Simulation summary

Ga$_{2}$AlP$_{3}$ (gallium aluminum phosphide) in #36, Cmc21 chemical order, 44% hetero-pairs; PBE; formation energy: -0.48 eV per atom
Ca$_{6}$SiGeN$_{2}$ in #225; PBEsol; K$_{0}$: 61 GPa
ZrVSi$_{2}$ (zirconium vanadium silicide) in #26; MACE-MPA-0 (machine-learned potential); polycrystalline shear modulus in the Voigt-Reuss-Hill approximation: 83.58 GPa; Hill-averaged Young's modulus: 207.2 GPa
LiBSe$_{2}$ in #8; AM05 (remark: doubtful: it relaxed to a cell whose proportions differ from the given one's by over 8%); formation energy: -0.37 eV per atom
intermetallic TaCo$_{2}$Al in #123; PBEsol; K$_{0}$: 217 GPa
Pb$_{2}$TiSnO$_{6}$ (lead titanium tin oxide) in #123; HSEsol; calculated E$_{g}$: 3.41 eV
orthorhombic TiBaO$_{3}$, +1.5% biaxial (010) strain at constant perpendicular cell length; GLLB-SC (remark: doubtful); reciprocal of the direction-averaged inverse hole effective mass: 1.372 mₑ
AlB2P2As in Imm2, -2% uniaxial strain along [010]; HSE06@PBE (remark: doubtful: the step to a band edge, which was taken from another method's bands, may not hold here); calculated E$_{g}$^dir: 1.164 eV